First-principles data

## free-standing monolayer 1H-MoTe2 with one Mo vacancy, in a periodic sheet of 62 atoms
r²SCAN+rVV10 results
highest filled level relative to the vacuum: -4.87 eV
lowest empty level relative to the vacuum: -4.43 eV